Simulation summary

crystal & case & functional & remark & result \\
\hline
OH-terminated α-cristobalite SiO$_2$(101) with 4.9 single Si-OH groups per nm² & band of the O-H stretch of weakly hydrogen-bonded OH bonded to Si (the higher in wavenumber of 2 such; one mode per cell) at the reacting site after the step O-SiMe3* + MoO2Cl2 → O-MoO2Cl* + SiMe3Cl (earlier: SiMe3(NMe2) binds at O-H and loses NMe2 as HNMe2), 1.6 nm² supercell & r2SCAN+rVV10 & the product may have lower forms & mean internuclear distance r of the bonds taking part in the stretch 0.963 Å; interatomic force constant along the bond axis, from the Cartesian Hessian 49.3 eV/Å²; H···O hydrogen bond distance 2.46 Å \\
clean Pt(111) & band of the Hf-Cl stretch of Cl bonded to Hf (2 modes per cell) at the reacting site after the step HfCl4 → HfCl3* + Cl*, 1.1 nm² supercell & DFT (PBEsol) & the product may have lower forms & mean internuclear distance r of the bonds taking part in the stretch 2.321 Å \\
bare Rh(111) & band of the symmetric Rh-F stretch of F bonded to three Rh (one mode per cell) at the reacting site before the step F* + H* → HF (earlier: HF dissociates at a bond to H), 1.0 nm² cell & DFT (PBEsol) & - & mean internuclear distance r of the bonds taking part in the stretch 2.219 Å \\
hydroxylated (0001) surface of α-Al$_2$O$_3$ at a bridging OH coverage of 15.3 nm⁻² & band of the O-H stretch of OH bonded to two Al (the higher in wavenumber of 2 such; 3 modes per cell) at the reacting site before the step Ru(chd)(CO)3 → Ru(chd)(CO)2* + CO (chd = 1,3-cyclohexadiene), 1.4 nm² supercell & DFT (PBEsol) & - & mean internuclear distance r of the bonds taking part in the stretch 0.968 Å \\
β-Si3N4(0001) with 6.0 NH2 and 6.0 NH per nm² & band of the symmetric N-H stretch of hydrogen-bonded NH2 bonded to Si (one mode per cell) at the reacting site after the step N-H* + Ru(EtCp)(dmpd) → N-Ru(EtCp)* + Hdmpd (dmpd = 2,4-dimethylpentadienyl), 1.5 nm² cell & r2SCAN+rVV10 & the product may have lower forms & mean internuclear distance r of the bonds taking part in the stretch 1.015 Å; interatomic force constant along the bond axis, from the Cartesian Hessian 39.4 eV/Å²; H···C hydrogen bond distance 2.33 Å \\
clean p(2×2)-reconstructed Ge(100) surface with asymmetric dimers & band of the Ge-Cl stretch of Cl bonded to Ge (2 modes per cell) at the reacting site after the step MoO2Cl* → MoO2* + Cl* (earlier: MoO2Cl2 dissociates at its bond to Cl), 1.3 nm² supercell & rev-vdW-DF2 & the product may have lower forms & mean internuclear distance r of the bonds taking part in the stretch 2.206 Å \\
bare Ir(111) & band of the symmetric N-H stretch of NH2 bonded to two Ir (2 modes per cell) at the reacting site after the step N2H4 → NH2* + NH2* (N2H4 dissociates at its N-N bond), 1.0 nm² cell & r2SCAN+rVV10 & the product may have lower forms & mean internuclear distance r of the bonds taking part in the stretch 1.016 Å; interatomic force constant along the bond axis, from the Cartesian Hessian 40.2 eV/Å² \\
clean Mo(110) & band of the antisymmetric W-F stretch of F bonded to Mo and W (the higher in wavenumber of 2 such; one mode per cell) at the reacting site before the step WF4* → WF3* + F* (earlier: WF6 dissociates at its bond to F, then the fragment gives F to the face), 1.1 nm² supercell & rev-vdW-DF2 & - & mean internuclear distance r of the bonds taking part in the stretch 1.972 Å \\